Calculated properties

According to PBEsol ΔSCF on r2SCAN+rVV10 geometries, a Cl atom (bonded to Al of the surface) of the adsorbed product of the step HfCl4 → HfCl3* + Cl* on clean α-Al2O3(0001) (coverage 0.73 per nm²) (remark: its lab check passed, but had no case like this; the product may have lower forms) has a Cl 2p3/2 core ionization energy (relative to the vacuum level of the surface with no adsorbate, calibrated using one experimental peak) of 202.75 eV.

According to DFT-r2SCAN, a Ga atom (neighbours O at 1.83, 1.88, 1.89 and 1.96 Å; nearest metal Ga at 2.94 Å; 1.82 Å from the defect) at an O vacancy (charge +1; the missing O was bonded to 1 In and 2 Ga; nearest metals Ga at 1.8 Å, Ga at 1.9 Å, In at 2.2 Å, Ga at 3.0 Å and Ga at 3.2 Å) in amorphous multicomponent oxide with In, Ga and Zn cations in a mole ratio of 1:4:1 (remark: not checked against measurements; a learned potential made the glass; this method's Ga and In couplings were 30 to 70% too small in two measured radicals; the isotropic part lacks core polarization; this form is never the stable one in HSE06) has a ⁶⁹Ga isotropic HFC constant of 318 MHz, a smallest-magnitude principal value of the ⁶⁹Ga hyperfine tensor of 299 MHz, a ⁶⁹Ga HFC tensor principal value of intermediate magnitude of 301 MHz and a largest-magnitude principal component of the gallium-69 hyperfine interaction of 355 MHz.

According to DD-r2SCAN, substitutional Hf on the Si site in β-Si3N4 (in its lowest form at each charge) (remark: the supercell may bias an open shell's anisotropy; not checked against measurements) has a lowest principal value of the force dipole tensor at defect charge q = -1, Fermi level at the top of the valence band (positive when it dilates the crystal) of 13.4 eV, an intermediate principal value of the force dipole tensor (elastic dipole, positive for dilation of the crystal) in the -1 charge state, EF at the valence band top of 26.5 eV and a largest eigenvalue of the defect force-dipole tensor at charge -1, with the Fermi level at the valence band edge (positive when the defect expands the lattice) of 29.4 eV.

At the transition-state theory on r2SCAN+rVV10 (no better than guessing on published processes) level, the initial uptake of bis(ethylcyclopentadienyl)ruthenium after the inhibitor 1-hexyne (100 Pa; a full layer wherever it stays) on bare Ru(0001) versus methylated amorphous SiO2 (a model of SiOCH), with 2.8 Si-CH3 and 1.4 OH per nm² (precursor at 10 Pa) (remark: this method missed its lab check on sticking probabilities; first steps on ideal surfaces, not a film's selectivity; one patch of a glass that a learned potential made; the limits are for a further step that takes 1 s or no time; the slab may have a lower form; this approach missed its lab check on selectivity; uptake on Ru(0001) is rough; uptake on SiOCH may be too high) shows a lower limit of the common logarithm of the Ru(0001)-to-SiOCH uptake-rate ratio at 150 °C of -43.7 and an upper estimate of log10 of the uptake rate on Ru(0001) relative to SiOCH at 150 °C of -39.8.

According to B2GP-PLYP-D3(BJ)//ωB97X-D3(BJ), the gas-phase dissociative ionization e⁻ + ZrF4(PMe3) → ZrF3(PMe3) + F⁺ + 2 e⁻ (remark: not checked against measurements) has a thermodynamic threshold energy at 0 K of 24.07 eV.

According to rev-vdW-DF2, cleavage of hydrogen from surface-bound CH3OH, with CH2OH and H both staying adsorbed, on Mo5Si3(110) terminated by silicon (remark: this method missed its lab check) has an activation energy from the adsorbed reactant of 0.95 eV and an apparent activation energy relative to the gas-phase reactant of 0.32 eV.

According to PBE0-D3(BJ)//ωB97X-D3(BJ), the gas-phase dissociative electron attachment e⁻ + TiCl(OH) → Ti(OH)⁻ + Cl (remark: not checked against measurements) has a thermodynamic threshold energy at 0 K of 4.47 eV.

At the HISS level, a regular O atom near the interface of amorphous HfO2 on amorphous In3GaZn2O8 (3.4 Å into the amorphous HfO2 from interface 1, total charge +1, reaction: among the atoms of O-H, a step that breaks O-H and forms Zn-O and O-H) (remark: one path at one site in one model; a more direct path may be much lower; not checked against measurements) shows a forward activation energy of 1.57 eV and a reverse reaction barrier of 1.57 eV.

At the PBE0-D3(BJ)//ωB97X-D3(BJ) level, the gas-phase dissociation Fe(CO)3(NCMe) → Fe(CO)2(NCMe) + CO (NCMe: acetonitrile) (remark: not checked against measurements; a ground state's spin is unsure) shows a BDE at 0 K of 1.47 eV.

At the r2SCAN+rVV10 level, SiCl4 adsorbate on hexagonal La2O3(0001) bearing 10.0 OH per nm² from hydroxylation (coverage 0.83 per nm², reacted: split into SiCl3 (on O) and Cl (on La), 1 Si-Cl bond opened) (remark: not checked against measurements; one of several forms of this termination; the surface is metastable, as it has a lower form; other products may be lower) shows a ΔE_ads, reactive, from the gas phase (exothermic < 0) of -3.16 eV.

According to rev-vdW-DF2, the reaction Rh(hfac)(CO)* → Rh(CO)* + hfac* on Rh(111) (hfac: hexafluoroacetylacetonate) (remark: this method missed its lab check) has an activation energy from the adsorbed reactant of 0.66 eV.

According to DFT-r2SCAN, an O atom (bonded to 3 Ga; 2.90 Å from the defect) at an O vacancy (charge 0; the missing O was bonded to 1 In and 2 Ga; nearest metals Ga at 1.7 Å, Ga at 1.7 Å, In at 2.5 Å, In at 2.9 Å and Ga at 3.2 Å) in In-Ga-O in the amorphous phase (In:Ga at. ratio 1:1) (remark: such values missed their lab check; a learned potential made the glass) has a ¹⁷O quadrupolar coupling constant C_Q of 5.77 MHz and a η (EFG) of 0.27.